Calculated properties

orthorhombic Cu₃Ge | DFT (r2SCAN) | power reflection coefficient at 589 nm: 49.76 % | refractive index n (λ = 589 nm): 2.804 | 589 nm extinction coefficient: 2.803 | refractive index n (λ = 193 nm): 1.465 | 193 nm extinction coefficient: 2.058